DFT results

r2SCAN + spin-orbit coupling predicts that trigonal CaTiWO6 (space group P-31c) has a hole-band spin splitting of 0.00 meV, a coefficient α of the SOC-induced valence-band spin splitting of 0.00 eV Å, a SOC-induced conduction-band spin splitting of 0.00 meV and a k-linear conduction-band spin-splitting coefficient of 0.00 eV Å. r2SCAN + spin-orbit coupling predicts that rhombohedral Rb2Zn3PdF12 (space group R-3m) has a hole-band spin splitting of 0.00 meV, a coefficient α of the SOC-induced valence-band spin splitting of 0.00 eV Å, a SOC-induced conduction-band spin splitting of 0.00 meV and a k-linear conduction-band spin-splitting coefficient of 0.00 eV Å. r2SCAN + spin-orbit coupling gives monoclinic K2LiLaBr6 (space group P21/c) a hole-band spin splitting of 0.00 meV, a coefficient α of the SOC-induced valence-band spin splitting of 0.00 eV Å, a SOC-induced conduction-band spin splitting of 0.00 meV and a k-linear conduction-band spin-splitting coefficient of 0.00 eV Å. r2SCAN + spin-orbit coupling predicts that triclinic C34H28O16 (space group P-1) has a hole-band spin splitting of 0.00 meV, a coefficient α of the SOC-induced valence-band spin splitting of 0.00 eV Å, a SOC-induced conduction-band spin splitting of 0.00 meV and a k-linear conduction-band spin-splitting coefficient of 0.00 eV Å. r2SCAN + spin-orbit coupling gives monoclinic C14H12FNO2 (space group Pc) a hole-band spin splitting of 0.00 meV and a SOC-induced conduction-band spin splitting of 0.00 meV. r2SCAN + spin-orbit coupling predicts that trigonal Hf(SeO4)2 (space group P-3m1) has a hole-band spin splitting of 0.00 meV, a coefficient α of the SOC-induced valence-band spin splitting of 0.00 eV Å, a SOC-induced conduction-band spin splitting of 0.00 meV and a k-linear conduction-band spin-splitting coefficient of 0.00 eV Å. r2SCAN + spin-orbit coupling gives monoclinic C8H6AgN3 (space group P21/c) a hole-band spin splitting of 0.00 meV, a coefficient α of the SOC-induced valence-band spin splitting of 0.00 eV Å, a SOC-induced conduction-band spin splitting of 0.00 meV and a k-linear conduction-band spin-splitting coefficient of 0.00 eV Å. r2SCAN + spin-orbit coupling gives hexagonal Mg2Sn3O8 (space group P63mc) a hole-band spin splitting of 0.00 meV and a SOC-induced conduction-band spin splitting of 0.00 meV. r2SCAN + spin-orbit coupling gives Hf2N2S (space group P-3m1) a hole-band spin splitting of 0.00 meV, a coefficient α of the SOC-induced valence-band spin splitting of 0.00 eV Å, a SOC-induced conduction-band spin splitting of 0.00 meV and a k-linear conduction-band spin-splitting coefficient of 0.00 eV Å. r2SCAN + spin-orbit coupling predicts that orthorhombic calcium zirconate (space group Cmcm) has a hole-band spin splitting of 0.00 meV, a coefficient α of the SOC-induced valence-band spin splitting of 0.00 eV Å, a SOC-induced conduction-band spin splitting of 0.00 meV and a k-linear conduction-band spin-splitting coefficient of 0.00 eV Å. r2SCAN + spin-orbit coupling gives tetragonal Zr2FePtBi2 (space group I-42d) a hole-band spin splitting of 0.00 meV and a SOC-induced conduction-band spin splitting of 0.00 meV. r2SCAN + spin-orbit coupling gives cubic Cs2KAsBr6 (space group Fm-3m) a hole-band spin splitting of 0.00 meV, a coefficient α of the SOC-induced valence-band spin splitting of 0.00 eV Å, a SOC-induced conduction-band spin splitting of 0.00 meV and a k-linear conduction-band spin-splitting coefficient of 0.00 eV Å. r2SCAN + spin-orbit coupling predicts that weberite-type Na2Te2O7 has a hole-band spin splitting of 0.00 meV, a coefficient α of the SOC-induced valence-band spin splitting of 0.00 eV Å, a SOC-induced conduction-band spin splitting of 0.00 meV and a k-linear conduction-band spin-splitting coefficient of 0.00 eV Å. r2SCAN + spin-orbit coupling predicts that Na4SnSe4 (space group P-421c) has a hole-band spin splitting of 0.00 meV, a coefficient α of the SOC-induced valence-band spin splitting of 0.08 eV Å and a SOC-induced conduction-band spin splitting of 0.00 meV. r2SCAN + spin-orbit coupling predicts that K2Se2O7 (space group C2/c) has a hole-band spin splitting of 0.00 meV, a coefficient α of the SOC-induced valence-band spin splitting of 0.00 eV Å, a SOC-induced conduction-band spin splitting of 0.00 meV and a k-linear conduction-band spin-splitting coefficient of 0.00 eV Å. r2SCAN + spin-orbit coupling predicts that tetragonal SrZnF4 (space group I4/mcm) has a hole-band spin splitting of 0.00 meV, a coefficient α of the SOC-induced valence-band spin splitting of 0.00 eV Å, a SOC-induced conduction-band spin splitting of 0.00 meV and a k-linear conduction-band spin-splitting coefficient of 0.00 eV Å. r2SCAN + spin-orbit coupling gives triclinic C12H15NO4S (space group P-1) a hole-band spin splitting of 0.00 meV, a coefficient α of the SOC-induced valence-band spin splitting of 0.00 eV Å, a SOC-induced conduction-band spin splitting of 0.00 meV and a k-linear conduction-band spin-splitting coefficient of 0.00 eV Å. r2SCAN + spin-orbit coupling gives monoclinic Na3LaTi2Nb2O12 (space group C2) a hole-band spin splitting of 2 meV and a SOC-induced conduction-band spin splitting of 0.00 meV. r2SCAN + spin-orbit coupling predicts that C40H28O2P2 (space group P-1) has a hole-band spin splitting of 0.00 meV, a coefficient α of the SOC-induced valence-band spin splitting of 0.00 eV Å, a SOC-induced conduction-band spin splitting of 0.00 meV and a k-linear conduction-band spin-splitting coefficient of 0.00 eV Å. r2SCAN + spin-orbit coupling gives orthorhombic Hg2(HF2)F3 (space group Cmcm) a hole-band spin splitting of 0.00 meV, a coefficient α of the SOC-induced valence-band spin splitting of 0.00 eV Å, a SOC-induced conduction-band spin splitting of 0.00 meV and a k-linear conduction-band spin-splitting coefficient of 0.00 eV Å. r2SCAN + spin-orbit coupling gives C15H7NO3 (space group P21) a hole-band spin splitting of 3 meV and a SOC-induced conduction-band spin splitting of 0.00 meV. r2SCAN + spin-orbit coupling predicts that orthorhombic CuScSn2S5 (space group Cmc21) has a hole-band spin splitting of 0.00 meV, a coefficient α of the SOC-induced valence-band spin splitting of 0.15 eV Å and a SOC-induced conduction-band spin splitting of 4 meV. r2SCAN + spin-orbit coupling gives orthorhombic cesium tetraiodozincate (space group Pnma) a hole-band spin splitting of 0.00 meV, a coefficient α of the SOC-induced valence-band spin splitting of 0.00 eV Å, a SOC-induced conduction-band spin splitting of 0.00 meV and a k-linear conduction-band spin-splitting coefficient of 0.00 eV Å. r2SCAN + spin-orbit coupling predicts that monoclinic FePtSb6 (space group C2/m) has a hole-band spin splitting of 0.00 meV, a coefficient α of the SOC-induced valence-band spin splitting of 0.00 eV Å, a SOC-induced conduction-band spin splitting of 0.00 meV and a k-linear conduction-band spin-splitting coefficient of 0.00 eV Å.